Simulation summary

cubic IrAu<sub>3</sub>N (iridium gold nitride) [#221], in the IrCu<sub>3</sub>N lattice | DFT (PBEsol) | average nearest-neighbor distance ⟨d<sub>NN</sub>⟩ 2.064 Å | Au-site bond length averaged over the 2 nearest neighbours 1.906 Å
tetragonal ordered PbZr<sub>0.5</sub>Hf<sub>0.5</sub>O<sub>3</sub> [#99] | MACE-MPA-0 (machine-learned potential) | volume 14.9 Å^3/atom